Calculated properties

PBEsol ΔSCF on r2SCAN+rVV10 geometries gives an F atom (bonded to Hf of the surface; accepting an H bond from N; one of 2 alike) of reacted XeF2 (split into Xe (with no bond to the surface) and 2 × F (on Hf)) on aminated monoclinic HfO2(001) slab with 3.8 NH2 and 3.8 OH per nm², both in bridge sites (at a coverage of 0.95/nm²) (remark: not checked against measurements; the surface is metastable, as it has a lower form; other products may be lower) a F 1s binding energy minus that of F bonded to Xe in gaseous XeF2 of -3.64 eV.